Within PBEsol ΔSCF on r2SCAN geometries, a Mg–S defect pair (Mg(Ga)–S(O)) in monoclinic Ga₂O₃ (charge +3, on the O site with 3 Ga at 1.84 to 1.94 Å and the Ga site with 6 O at 1.94 to 2.07 Å, atom: S with 2 O at 1.60 to 1.61 Å, 1 Ga at 2.37 Å and 1 Mg at 2.50 Å, part of the defect) (remark: such values missed their lab check, which had only other elements) is found to have a core-level S 2p binding-energy shift (relative to S on O's site at charge 0) of 5.27 eV.